Calculated properties

an isolated Ir adatom on Ir(111) with 0.25 ML of Zr substituted into the surface layer was studied in r2SCAN+rVV10 (remark: functionals disagree on its spin; the added element's arrangement is assumed), where its nearest-neighbor Ir distance at the lowest-energy site equals 2.49 Å, its elevation above the unadsorbed surface's outermost atom at the energetically lowest site equals 1.59 Å, its net atomic charge from Bader analysis at the most stable site equals -0.32 e and its abs(μ_spin) on the adatom (Hirshfeld, lowest site) equals 1.02 μB.